The (103) surface of tetragonal Ru2Ir (I4/mmm) was studied in RPBE (remark: on (103), next to Ru), where its barrier to splitting adsorbed N2 in RPBE equals 1.57 eV, its barrier to splitting gaseous N2 in RPBE equals 1.15 eV, its energy of N2's fragments side by side in RPBE equals -1.06 eV and its transition-state energy for splitting N2 in RPBE equals 1.152 eV.
Within RPBE, the (10-10) surface of hexagonal Yb3Ge5 (P-62m) (remark: on the YbGe side of (10−10), next to Ge and Yb) is found to have a barrier to splitting adsorbed N2 in RPBE of 1.89 eV, an energy of N2's fragments side by side in RPBE of 0.03 eV and a transition-state energy for splitting N2 in RPBE of 1.695 eV.